Within r2SCAN meta-GGA, a (10-11)-oriented surface of Zn3InGaO6 [R3m, rhombohedral] is found to have a surface energy per unit area of 1.12 J m⁻². Within r2SCAN meta-GGA, a (010)-oriented surface of ZnAlSbTe [Pmm2, orthorhombic] is found to have a surface energy per unit area of 0.43 J m⁻². Within r2SCAN meta-GGA, a (210)-oriented surface of BaSrPb2O6 [Fm-3m, cubic] (remark: perhaps lowered by a distortion) is found to have a surface energy per unit area of 0.90 J m⁻². Within r2SCAN meta-GGA, a (103)-oriented surface of tetragonal SrBi2Nb2O9 (remark: perhaps lowered by a distortion) is found to have a surface energy per unit area of 0.91 J m⁻². A (101)-oriented surface of CaAuGa [Pnma, orthorhombic] was studied in DFT (PBEsol), where its surface energy per unit area equals 0.77 J m⁻². A (111)-oriented surface of sulvanite Cu3NbTe4 was studied in r2SCAN+rVV10 (remark: may be polar), where its surface energy per unit area equals 0.72 J m⁻². A (0001)-oriented surface of NaZn4Sb3 [P6_3/mmc, hexagonal] was studied in r2SCAN+rVV10, where its surface energy per unit area equals 0.47 J m⁻². Within r2SCAN meta-GGA, a (11-1)-oriented surface of V5C2 [P-1, triclinic] is found to have a surface energy per unit area of 2.96 J m⁻². Within r2SCAN meta-GGA, the (011) surface of Ga8GeO14 [Pmc21] (remark: may be polar) is found to have a surface energy per unit area of 1.05 J m⁻². A (010)-oriented surface of Mg2HgSe3 [Cc, monoclinic] was studied in r2SCAN+rVV10, where its surface energy per unit area equals 0.47 J m⁻². A (100)-oriented surface of Mg2ZnS3 [Cmc2_1, orthorhombic] was studied in r2SCAN+rVV10, where its surface energy per unit area equals 0.67 J m⁻². A (219)-oriented surface of Pd4Cu3Al2 [I4/mmm, tetragonal] was studied in r2SCAN meta-GGA, where its surface energy per unit area equals 1.71 J m⁻².